Compound; Space group; System; Method; Computed bandgap energy [eV]
TiSi₃O₈; P4̄, #81; -; LAK; 5.2
Pt₂MoWTa₄; Amm2, #38; -; HSE12s+SOC; 0.0
CdHgBeSe₃; Imm2, #44; -; HSE06 hybrid DFT; 1.3
In₄CdP₄Se; R3m, #160; +2.4% [11̄00]/[112̄0] shear strain; GW (G₀W₀@r2SCAN); 1.1